| Formula | Symmetry | Case | Theory | Remark | Result |
|---|---|---|---|---|---|
| tetragonal Ba4SbTe2Cl | I4/mmm | - | mBEEF | doubtful | electron effective mass 0.43 mₑ |
| HfS | I41md | -3% biaxial strain in the (001) plane | PBEsol | - | V/N 16.0 A^3/atom |